With N12, we obtain for Si-site Fe in scheelite-type ZrSiO4 (1 in 8) (remark: doubtful: the moment doesn't fit the electron count, so bands are partly filled on this k-mesh) a net spin magnetic moment per cell of 1.105 μB and a maximum local spin moment of 0.875 μB. With optB88-vdW, we obtain for Pt-site Sb in PtS2O8 [C2/m] (1 in 4) a theoretical max. energy gap near EF of 1.005 eV and a theoretical electronic gap between occupied and empty levels of 0.274 eV. With HSE, we obtain for Pd3Se (100) [Cmcm] (11.5 Å film) a DOS near EF (about ±0.2 eV) of 0.364 states/eV per atom. With GGA-PBEsol, we obtain for the neutral Au vacancy (next to 10 Au and 2 Pt) in PtAu3 [Pmmm] (32-atom cell) a DOS near EF (about ±0.4 eV) of 0.466 states/eV per atom. With SCAN+rVV10, we obtain for the neutral Rh vacancy in RhPtAl2 [Cmmm] (32-atom cell, from the pure elements) (remark: doubtful: it includes the strain energy of another functional's geometry) a ΔEf of 2.66 eV. With HSE, we obtain for Hf3FeRh2 (101) [P4/mmm] (11.9 Å film) a DOS near EF (about ±0.2 eV) of 0.414 states/eV per atom, a spin polarization near the Fermi level of 13.38 % and a maximum local spin moment of 2.425 μB. With HSE, we obtain for RbLiCl2 [Cmcm] a theoretical max. energy gap near EF of 6.581 eV and a theoretical electronic gap between occupied and empty levels of 6.581 eV. With GGA-PBEsol, we obtain for Ti8Co5Ir3 [I4/mmm] a DOS near EF (about ±0.4 eV) of 0.987 states/eV per atom, a spin polarization near the Fermi level of 17.03 % and a maximum local spin moment of 1.153 μB.